First-principles data

According to PBEsol, wurtzite AlN with charge-compensating vacancies on 2.08% of cation sites and 2.08% of N sites (Al₄₇N₄₇ supercell, cell shape and volume relaxed to zero stress) has a longitudinal sound speed along c at open circuit of 10.38 km/s.

At the r²SCAN+rVV10 level, the reaction O-[C4H12NSi]* + HfCp(NMe2)3 → O-Hf(C5H5)(NMe2)2* + [C4H12NSi]NMe2 (HfCp(NMe2)3 = (cyclopentadienyl)tris(dimethylamido)hafnium) at a full inhibitor layer of bis(dimethylamino)dimethylsilane (bound by SiMe2(NMe2)2 + H* → SiC4H12N* + C2H7N; 1.7 per nm²) on a-HfO₂ slab with 6.7 surface OH per nm² (simulation cell cross-section 1.19 nm²) (remark: not checked against measurements; one patch of a glass that a learned potential made; other bonds change too) shows a reaction energy (from the separated reactants to the adsorbed products) of -0.27 eV and a reaction energy (from the separated reactants to the separated products) of -0.02 eV.

According to RPBE, an ordered alloy with Zn substituting for 1 of 16 Si atoms in silicon (Si) (Fd3̄m) (F4̄3m Si₁₅Zn cell, zero net charge, [111] tensile loading, transverse and shear stresses relaxed) has a true tensile stress (at 15% tensile strain) of 15.6 GPa, a true tensile stress (at 17.5% tensile strain) of 16.4 GPa, a true tensile stress (at 18.6% tensile strain) of 16.4 GPa, a true tensile stress (at 20% tensile strain) of 16.3 GPa and a true tensile stress (at 22.5% tensile strain) of 15.5 GPa.

According to r²SCAN+rVV10, a short-circuited SrNbO₃/PbTiO₃/SrNbO₃ (001) capacitor with a tetragonal P4mm film and SrO-terminated electrodes (17 cation planes thick, ending in TiO2, cubic perovskite SrNbO3 strained to fit the film, abrupt single-domain model, planes counted from the interface that the polarization points away from) (remark: not checked against measurements) has an out-of-plane polar cation-anion offset in cation plane 7 of 0.31 Å, an out-of-plane polar cation-anion offset in cation plane 8 of 0.40 Å, an out-of-plane polar cation-anion offset in cation plane 9 of 0.29 Å, an out-of-plane polar cation-anion offset in cation plane 10 of 0.36 Å, an out-of-plane polar cation-anion offset in cation plane 11 of 0.26 Å and an out-of-plane polar cation-anion offset in cation plane 12 of 0.30 Å.

According to rev-vdW-DF2, *SiHF₂ → *SiF₂ + *H on NbSi₂(101̄2) (Si-terminated) (remark: this method missed its lab check) has an activation barrier from the adsorbed reactant of 0.31 eV.

According to RPBE//rev-vdW-DF2, Ta(CH₃)Cl* dissociation to TaCl* + CH₃* on TaSi₂(101̄2)-Si has an activation barrier from the adsorbed reactant of 0.43 eV.

At the ωB97M-V//ωB97X-D3(BJ) level, gas-phase elimination of atomic hydrogen from BH₃(PH₃)⁺ yielding BH₂(PH₃)⁺ (remark: not checked against measurements) shows a dissociation energy at 0 K of 1.07 eV.

At the ωB97M-V/SMD//B3LYP-D4 level, the third intermediate in the aqueous cleavage of the Zr-O bond of Zr(OH)2F-OZr(OH)3 (a cluster model of ZrO2) by HF with H3O⁺ (3 further explicit waters, etchant at 1 mol/L, its parts already together, a path on which the metal first binds the new group; at this point: with the bond whole and a new group other than water on the metal) shows a Zr-O Wiberg bond order (bond to the leaving group) of 0.20, an intrinsic atomic orbital charge on the central Zr of 1.81 e and an intrinsic atomic orbital charge on the leaving O of -0.68 e.

At the non-spin-polarized r²SCAN+rVV10//rev-vdW-DF2 in VASP level, the reaction Si₃H₈* → SiH₃SiH₂SiH₂* + H* on CoSi₂(111) (remark: the same calculation in rev-vdW-DF2 missed its lab check; these minima needn't be the lowest) shows a forward barrier from the local minimum just before the transition state of 0.225 eV and a reverse barrier from the local minimum just after the transition state of 0.789 eV.

According to PBEsol, a single Cu adatom at a densely packed step edge of Ag(100) (remark: the same calculation in r2SCAN+rVV10 missed its lab check on metal adatoms) has an adsorption energy at the step's foot, from the free atom (negative if bound) of -3.355 eV.

According to r²SCAN-D4/SMD//B3LYP-D4 with 12 explicit outer waters, the aqueous equilibrium [TiO(H2O)5]²⁺ + H3PO4 ⇌ [TiO(H3PO4)(H2O)4]²⁺ + H2O (ligand, in any protonation state: phosphate) (remark: not checked against measurements, and ωB97M-V/SMD's mean absolute error on binding constants is 1.8 log units) has a log10 of the equilibrium constant at 25 °C of -1.4.

According to ωB97X-D3(BJ), gaseous Pt(CO)2(SMe2) (name: dicarbonyl(dimethyl sulfide)platinum) has a Pt-C distance (center to ligand) of 1.907 Å, a Pt-S distance of 2.388 Å, a C-Pt-C angle of 127 degrees, a smallest C-Pt-S angle of 116 degrees and a largest C-Pt-S angle of 117 degrees.